Computed values

## La4Ni2Zn2BC (I4/mmm)
HSEsol+SOC results
remark: doubtful: the cell and its end members may not have kept one structure
energy of mixing ΔE_mix (reference states: La2NiZnC and La2NiZnB, both in space group P4/mmm): -14.04 meV atom⁻¹